Simulation summary

With r²SCAN-D4//ωB97X-D3(BJ), we obtain for the gas-phase atomization of HfBr to Hf + Br (remark: not checked against measurements; includes a large, rough spin-orbit shift; an atom's spin-orbit lowering may be too small) a BDE(0 K) of 4.42 eV.
Calculations on the gas-phase dissociation GaH2Me → GaHMe + H with r²SCAN-D4//ωB97X-D3(BJ) (remark: not checked against measurements) yield a BDE(0 K) of 3.31 eV.